Calculated properties

| formula | space group | system | theory | remark | Ea for diffusion, equilibrium cv, Ti-rich [eV] | Ea for diffusion, equilibrium cv, B-rich [eV] |
|---|---|---|---|---|---|---|
| TiB2 | P6/mmm | Sn migration by the vacancy mechanism, on Ti's site, paired with a vacancy of Ti, rich limits set by the pure elements or spontaneous vacancies, ignoring other compounds | PBEsol on r²SCAN geometries | the same calculation in r2SCAN missed its lab check; may not be converged with the cell's size; an upper bound; diffusion in real samples may be far faster | 10.94 | 7.55 |